First-principles data

| Crystal | Case | Method | Mean length of its N-Si bonds to the surface (before the kick) [Å] | Bader charge of the kicked N (before the kick) [e] | Mean Bader charge of the Si bonded to it (before the kick) [e] |
|---|---|---|---|---|---|
| β-Si3N4(0001) with surface densities of 6.0 nm⁻² for NH2 and 6.0 nm⁻² for NH | recoil ejection of N from the surface, nitrogen at a depth of 2.10 Å from the slab's highest atom, attached through 3 N–Si bonds, recoiling perpendicularly outward, 0 K, 1.50 nm² cell | r2SCAN | 1.73 | -2.31 | 3.08 |